DFT results

- non-crystalline Ga-Zn oxide of metal composition Ga:Zn = 2:1, O atom (bonded to 2 Ga and 1 Zn; 2.45 Å from the defect) at interstitial H (charge -1; as H on metal; nearest metals Zn at 1.6 Å, Ga at 1.9 Å, Ga at 2.9 Å, Ga at 2.9 Å and Ga at 3.0 Å): LAK on r2SCAN geometries (remark: such values missed their lab check; a learned potential made the glass; usually not the lowest form at this charge; the sign means little, as η is near 1) quadrupole coupling C_Q of ¹⁷O -4.13 MHz
- amorphous In-Ga oxide (In:Ga = 2:1), O atom (bonded to 4 In; 3.06 Å from the defect) at interstitial H (charge -1; as a hydroxyl; nearest metals In at 2.6 Å, In at 2.6 Å, In at 2.8 Å, In at 2.9 Å and In at 3.3 Å): LAK on r2SCAN geometries (remark: such values missed their lab check; a learned potential made the glass; metals trap two of the electrons, and in HSE06 such forms are almost never as stable as charge +1; the sign means little, as η is near 1) quadrupole coupling C_Q of ¹⁷O 2.53 MHz
- non-crystalline In-Ga oxide of metal composition In:Ga = 1:5, O atom (bonded to 1 In and 2 Ga; to 3 Ga without the defect; 3.51 Å from the defect) at interstitial H (charge -1; as H on metal; nearest metals Ga at 1.5 Å, Ga at 2.7 Å, Ga at 2.9 Å, In at 3.2 Å and Ga at 3.3 Å): DFT-r2SCAN (remark: such values missed their lab check; a learned potential made the glass; usually not the lowest form at this charge; includes a lasting rearrangement of the glass) quadrupole coupling C_Q of ¹⁷O 6.28 MHz, field-gradient asymmetry η 0.59
- amorphous In-Ga-Zn oxide (In:Ga:Zn = 5:1:3), O atom (bonded to 1 In and 3 Zn; 3.82 Å from the defect) at interstitial H (charge +1; as a hydroxyl; nearest metals In at 2.5 Å, Ga at 2.5 Å, Zn at 2.9 Å, In at 2.9 Å and In at 3.1 Å): HSE06 on r2SCAN geometries (remark: such values missed their lab check; a learned potential made the glass; includes a lasting rearrangement of the glass) quadrupole coupling C_Q of ¹⁷O 3.74 MHz
- amorphous InGaZnO4 (cooled at 3 K/ps), O atom (bonded to 1 In, 1 Ga and 1 Zn at 1.82 to 2.07 Å) (the higher in coupling of 2 such), defect-free, quenched sample 6: DFT-r2SCAN (remark: such values missed their lab check; a learned potential made the glass) quadrupole coupling C_Q of ¹⁷O 5.84 MHz, field-gradient asymmetry η 0.38
- non-crystalline In-Zn oxide of metal composition In:Zn = 2:1, O atom (bonded to 3 In and 1 Zn; 2.81 Å from the defect) at an O vacancy (charge +2; the missing O was bonded to 2 In and 2 Zn; nearest metals Zn at 2.0 Å, In at 2.2 Å, Zn at 2.3 Å, In at 2.4 Å and In at 3.6 Å): DFT-r2SCAN (remark: such values missed their lab check; a learned potential made the glass; includes a lasting rearrangement of the glass) quadrupole coupling C_Q of ¹⁷O 3.29 MHz, field-gradient asymmetry η 0.29
- amorphous multicomponent oxide with In, Ga and Zn cations in a mole ratio of 1:2:1, O atom (bonded to 1 In and 2 Ga; 2.71 Å from the defect) at an O vacancy (charge +2; the missing O was bonded to 2 In, 1 Ga and 1 Zn; nearest metals In at 2.3 Å, In at 2.5 Å, Ga at 2.5 Å, Zn at 2.5 Å and In at 3.3 Å): LAK on r2SCAN geometries (remark: such values missed their lab check; a learned potential made the glass) quadrupole coupling C_Q of ¹⁷O 5.22 MHz
- amorphous multicomponent oxide with In, Ga and Zn cations in a mole ratio of 1:4:1, O atom (bonded to 1 In and 3 Ga; 3.17 Å from the defect) at an O vacancy (charge +2; the missing O was bonded to 1 In, 1 Ga and 1 Zn; nearest metals Zn at 2.2 Å, In at 2.4 Å, Ga at 2.7 Å, Ga at 3.2 Å and Ga at 3.8 Å): LAK on r2SCAN geometries (remark: such values missed their lab check; a learned potential made the glass; the sign means little, as η is near 1) quadrupole coupling C_Q of ¹⁷O 2.07 MHz